{"formula": "Cs2AgCl7", "sg": "I4/mmm", "xc": "PBEsol+D3(BJ)", "remark": "doubtful: it includes the strain energy of another functional's geometry", "E_form [eV per atom]": -1.21}
{"formula": "TiCoAl", "sg": "#63", "xc": "MS-PBEl", "remark": "doubtful: it includes the strain energy of another functional's geometry", "E_form [eV per atom]": -0.49}
{"formula": "ordered InAs0.2Sb0.8", "sg": "#82", "xc": "MACE-MPA-0+D3(BJ) (machine-learned potential)", "E_form [eV per atom]": -0.06}
{"formula": "Cd3HgAs8", "sg": "C222", "xc": "PET-OMat-S (machine-learned potential)", "E_form [eV per atom]": -0.02}
{"formula": "Mg2Ga2Al3", "sg": "#12", "xc": "HSE06 hybrid DFT", "remark": "doubtful: it includes the strain energy of another functional's geometry", "E_form [eV per atom]": -0.06}
{"formula": "Ni2InTe", "sg": "#57", "xc": "r2SCAN meta-GGA", "E_form [eV per atom]": -0.18}
{"formula": "CdHg2Se3", "sg": "#36", "xc": "LAK", "E_form [eV per atom]": -0.31}
{"formula": "CdAs2", "sg": "Pna21", "xc": "SevenNet-l3i5 (machine-learned potential)", "E_form [eV per atom]": -0.08, "observed": "CdAs2 (I4122): formation enthalpy -4.2 kcal/mol (298 K)"}